r2SCAN-D4//ωB97X-D3(BJ) predicts that the gas-phase ion-pair formation e⁻ + MoCl5(SMe) → MoCl4(SMe)⁺ (rearranged) + Cl⁻ + e⁻ (remark: not checked against measurements) has a thermodynamic threshold energy at 0 K of 6.47 eV.
PBE0-D3(BJ)//ωB97X-D3(BJ) predicts that the ionizing electron–AgCl(CO) collision in the gas phase that yields the AgCl cation, a neutral CO fragment and 2 free electrons (remark: not checked against measurements) has a thermodynamic threshold energy at 0 K of 11.07 eV.
ωB97M-V//ωB97X-D3(BJ) gives the gas-phase dissociative ionization e⁻ + ZnCpEt → ZnEt + Cp⁺ + 2 e⁻ (remark: not checked against measurements) a thermodynamic threshold energy at 0 K of 11.38 eV.
PBE0-D3(BJ)//ωB97X-D3(BJ) predicts that the loss of O⁻ from OsO2 on gas-phase electron attachment to leave neutral OsO (remark: not checked against measurements; a ground state's spin is unsure; lacks the spin-orbit correction) has a thermodynamic threshold energy at 0 K of 5.08 eV.
CCSD(T)//ωB97X-D3(BJ) predicts that the gas-phase dissociative electron attachment e⁻ + InCl(NEtMe) → InCl + NEtMe⁻ (remark: not checked against measurements) has a thermodynamic threshold energy at 0 K of -0.12 eV.
r2SCAN-D4//ωB97X-D3(BJ) gives the gas-phase ion-pair formation e⁻ + SiCl3(dmp) → SiCl2(dmp)⁺ + Cl⁻ + e⁻ (dmp: 3-dimethylaminopropyl) (remark: not checked against measurements) a thermodynamic threshold energy at 0 K of 5.52 eV.
B2GP-PLYP-D3(BJ)//ωB97X-D3(BJ) predicts that the gas-phase ion-pair formation e⁻ + InF3(NCMe) → InF2(NCMe)⁺ + F⁻ + e⁻ (NCMe: acetonitrile) (remark: not checked against measurements) has a thermodynamic threshold energy at 0 K of 8.55 eV.
ωB97M-V//ωB97X-D3(BJ) gives the gas-phase dissociative electron attachment e⁻ + n-C4F9 → C2F5 + C2F4⁻ (parent molecule: nonafluorobutyl radical) (remark: not checked against measurements) a thermodynamic threshold energy at 0 K of 1.60 eV.
B2GP-PLYP-D3(BJ)//ωB97X-D3(BJ) gives the F-loss channel forming PbF3⁻ in DEA to gaseous PbF4 (remark: not checked against measurements) a thermodynamic threshold energy at 0 K of -2.17 eV.
B2GP-PLYP-D3(BJ)//ωB97X-D3(BJ) predicts that the gas-phase dissociative electron attachment e⁻ + SnMe3Et → SnMe3 + C2H5⁻ (remark: not checked against measurements) has a thermodynamic threshold energy at 0 K of 3.10 eV.
ωB97M-V//ωB97X-D3(BJ) predicts that the gas-phase ion-pair formation e⁻ + MoCp(OH) → Mo(OH)⁺ + Cp⁻ + e⁻ (remark: not checked against measurements) has a thermodynamic threshold energy at 0 K of 9.71 eV.
PBE0-D3(BJ)//ωB97X-D3(BJ) predicts that the gas-phase DEA channel CF3CF2CH3 + e⁻ → C2F5⁻ + CH3 (parent molecule: 1,1,1,2,2-pentafluoropropane) (remark: not checked against measurements) has a thermodynamic threshold energy at 0 K of 2.44 eV.